Calculations on cyclo[C(CH)CCCCH(O)](ads) → CHC(C)CH(O)CC(ads) on Ir(100) with RPBE//rev-vdW-DF2 (remark: not checked against measurements) yield a ΔE_rxn (species adsorbed separately) of -0.22 eV.